First-principles data

compound & space group & system & functional & remark & E$_{vac}$ − E$_{CBM}$ [eV] \\
\hline
Hf$_{2}$N$_{2}$O & C2/m & (100) surface, slab thickness = 11.1 Å & r2SCAN & - & 2.7 \\
RbAlO2 & I-42d & (110) surface, 4.0 Å film & HSE12s & - & 1.6 \\
Ba$_{2}$MgP$_{2}$ & Cmc2$_{1}$ & (100) surface, slab thickness = 8.9 Å & HSE06 & - & 2.3 \\
ScBi4SbTe9 & Cm & sheet, 2 layers & r2SCAN+D3(BJ) & doubtful & 4.6 \\
Mg$_{2}$MnI$_{6}$ & P-31m & 2D form, 1 ML & r2SCAN+rVV10 & - & 3.4 \\
RbCuTe3 & C2/c & (001) surface, 3.8 Å film & optB88-vdW & - & 4.0 \\
TlCdFBr$_{2}$ & P2$_{1}$/m & 2D form, 2 ML & r2SCAN+rVV10 & - & 3.2 \\
Sr$_{2}$NbN$_{3}$ & C2/c & (001) surface, slab thickness = 12.5 Å & PBEsol & - & 2.2 \\
MgCdZnS$_{3}$ & P6$_{3}$mc & (10-10) surface, slab thickness = 3.4 Å & PBEsol & - & 3.6 \\
KInS & Cmcm & (001) surface, slab thickness = 15.0 Å & r2SCAN+rVV10 & - & 2.9 \\
cubic IrAgCs$_{2}$Cl$_{6}$ & #225 & (110) surface plane, 7.1-Å-thick slab & sX-LDA & - & 4.7 \\
BiAs$_{3}$ & R-3m & (0001) surface, slab thickness = 3.7 Å & HSE06 & - & 4.2 \\
CoPS & P2$_{1}$/c & (100) surface, slab thickness = 10.7 Å & PBEsol & - & 4.8 \\
K2NaCrF6 & Fm-3m & (110) surface, 5.8 Å film & r2SCAN & - & 1.8 \\
InAl$_{3}$As$_{3}$Sb & P3m1 & (11-20) surface, slab thickness = 8.3 Å & r2SCAN & - & 3.7 \\
Gd2Si2O7 & P21/c & (010) surface, 11.0 Å film & r2SCAN & - & 2.1 \\